Computed values

DFT-r2SCAN predicts that ZrV2Mn3 (P4/mmm) has an intensity reflection coefficient at 450 nm of 48 %, an intensity reflection coefficient at 550 nm of 48 %, an intensity reflection coefficient at 633 nm of 50 % and an intensity reflection coefficient at 650 nm of 50 %.
DFT-r2SCAN predicts that Ni2PdSi2 (P4/mbm) has an enthalpy of formation of -0.51 eV per atom.
DFT-r2SCAN predicts that La2Cu4GaSn3 (P-4m2) has a width of the hyperbolic frequency range of 0.00 eV and an average imaginary part of the interband relative permittivity (800–2500 nm) of 23.
r2SCAN+rVV10 predicts that C13H8AuN3S2 (C2) has a VB1–VB2 splitting of 0.01 eV.
DFT-r2SCAN predicts that Cu5AlSi (Cmcm) has a ħω_p of 5.50 eV, a root mean square (RMS) electron velocity on the Fermi surface of 7.80 ×10⁵ m/s, an interconnect figure of merit ρλ of 13.6 ×10⁻¹⁶ Ω m², a minimum plasma energy ħω_p of 4.87 eV, a maximum plasma frequency of 5.80 eV and a best-axis ρλ of 12.4 ×10⁻¹⁶ Ω m².
r2SCAN shifted to the HSE06 gap gives RbTlCeF6 (P42nm) a photon energy at which the direct absorption coefficient reaches 1 μm⁻¹ of 3.84 eV, a theoretical optical absorption onset relative to E_g of 0.23 eV, a photon energy at which the direct absorption coefficient reaches 10 μm⁻¹ of 3.94 eV, a direct optical absorption coefficient α at λ = 589 nm of 0.00 per μm and a maximum theoretical PV efficiency for a 0.5-micrometer-thick absorber (direct absorption only) of 0.3 %.
DFT-r2SCAN predicts that CeB12H12 (P31c) has an electron band mass of 4.90 m_e.
DFT-r2SCAN gives HgZn2TeO6 (C2/c) a Hg 5d PDOS per atom integrated over occupied states of 9.9, a Hg 5d-band center vs. VBM (occupied states) of -5.23 eV, a Zn 3d PDOS per atom integrated over occupied states of 9.9, a Zn 3d-band center vs. VBM (occupied states) of -4.60 eV, a Te 5s PDOS per atom integrated over occupied states of 0.7 and a Te 5s-band center vs. VBM (occupied states) of -9.95 eV.